With r2SCAN, we obtain for Al_Y–V_Y defect complex in hexagonal YAl$_3$ (#194) (remark: not checked against measurements) a pressure derivative of the migration enthalpy, ∂H$_m$/∂p, for jumps within the basal plane of 8.3 Å³, a Vineyard attempt frequency in the basal plane of 1100 THz and a magnitude of the imaginary frequency at the saddle point for basal-plane migration of 1.7 THz. With r2SCAN, we obtain for Pd vacancy in Pd2Al3 (P-3m1) (remark: not checked against measurements) a pressure derivative of the migration enthalpy, ∂H$_m$/∂p, for jumps within the basal plane of 3.4 Å³, a Vineyard attempt frequency in the basal plane of 16 THz and a magnitude of the imaginary frequency at the saddle point for basal-plane migration of 2.3 THz. Calculations on Al_Cu–V_Cu defect complex in tetragonal Al$_2$Cu (#140) with r2SCAN (remark: not checked against measurements) yield a migration volume along c of 1.5 Å³, a ν* (Vineyard), ∥ c of 26 THz and an absolute value of the imaginary vibrational frequency at the transition state for the jump along the c axis of 3.3 THz. With r2SCAN, we obtain for an Al vacancy (VAl) in cubic AlPd (#198) (remark: not checked against measurements) a ΔV$_m$ of 4.2 Å³, an effective attempt frequency ν* from the Vineyard formula of 3.8 THz and a modulus of the transition state's imaginary vibrational frequency of 3.4 THz. With r2SCAN, we obtain for a Si vacancy (VSi) in orthorhombic CaSi (#63) (remark: not checked against measurements; a lower path may exist; uses lower magnetic states in which it wasn't relaxed) a migration volume along b of 20.2 Å³, a harmonic transition state theory (hTST) attempt frequency for jumps along b of 52 THz and a magnitude of the imaginary frequency at the saddle point along b of 3.9 THz. With r2SCAN, we obtain for V_Zr-V_Al divacancy in hexagonal Al$_3$Zr$_4$ (#191) (remark: not checked against measurements; uses lower magnetic states in which it wasn't relaxed) a pressure derivative of the migration enthalpy, ∂H$_m$/∂p, for jumps within the basal plane of -0.5 Å³, a Vineyard attempt frequency in the basal plane of 30 THz and a magnitude of the imaginary frequency at the saddle point for basal-plane migration of 2.6 THz. Calculations on Al on Mo's site paired with one Mo vacancy in Al5Mo (R-3c) with r2SCAN (remark: not checked against measurements; uses lower magnetic states in which it wasn't relaxed) yield a pressure derivative of the migration enthalpy, ∂H$_m$/∂p, for jumps within the basal plane of 5.8 Å³, a Vineyard attempt frequency in the basal plane of 190 THz and a magnitude of the imaginary frequency at the saddle point for basal-plane migration of 4.8 THz. With r2SCAN, we obtain for a Rh vacancy (VRh) in orthorhombic RhSi (#62) (remark: not checked against measurements; a lower path may exist) a migration volume along c of 4.5 Å³, a ν* (Vineyard), ∥ c of 200 THz and an absolute value of the imaginary vibrational frequency at the transition state for the jump along the c axis of 3.5 THz. Calculations on interstitial Ti in TiSi2 (Cmcm) with r2SCAN (remark: not checked against measurements; its lowest form is Ti on Si's site plus Si interstitial; a lower path may exist; uses lower magnetic states in which it wasn't relaxed) yield a migration volume along b of 2.0 Å³, a harmonic transition state theory (hTST) attempt frequency for jumps along b of 29 THz and a magnitude of the imaginary frequency at the saddle point along b of 2.0 THz. With r2SCAN, we obtain for Si_Pd–V_Pd defect complex in orthorhombic PdSi (#62) (remark: not checked against measurements; a lower path may exist) a migration volume along c of 5.4 Å³, a ν* (Vineyard), ∥ c of 42 THz and an absolute value of the imaginary vibrational frequency at the transition state for the jump along the c axis of 2.9 THz. Calculations on Si on W's site paired with one W vacancy in W5Si3 (I4/mcm) with r2SCAN (remark: not checked against measurements; a lower path may exist) yield a migration volume along c of -3.3 Å³ and an absolute value of the imaginary vibrational frequency at the transition state for the jump along the c axis of 3.2 THz. Calculations on Al_Ru–V_Ru defect complex in tetragonal Al$_3$Ru$_2$ (#139) with r2SCAN (remark: not checked against measurements; uses lower magnetic states in which it wasn't relaxed) yield a pressure derivative of the migration enthalpy, ∂H$_m$/∂p, for jumps within the basal plane of -0.2 Å³, a Vineyard attempt frequency in the basal plane of 7.8 THz and a magnitude of the imaginary frequency at the saddle point for basal-plane migration of 3.1 THz.